First-principles data

BaTa2O6 (P-31m) was studied in PBEsol (remark: doubtful), where its effective mass of electrons equals 1.90 m_0. ordered Al$_{0.75}$In$_{0.25}$As$_{0.25}$Sb$_{0.75}$ (Cm) was studied in r2SCAN, where its effective mass of electrons equals 0.16 m_0.